{"formula": "orthorhombic Ca2BiSb2", "sg": "Immm, orthorhombic", "case": "+2.4% biaxial strain in the (100) plane, other dimensions held", "xc": "DFT (r2SCAN)", "lowest Γ-point phonon frequency excluding acoustic modes (imaginary reported as negative) [cm⁻¹]": 59.28}
{"formula": "trirutile MgBi2O6", "case": "+1% biaxial strain in the (001) plane", "xc": "BEEF-vdW", "lowest Γ-point phonon frequency excluding acoustic modes (imaginary reported as negative) [cm⁻¹]": 65.19}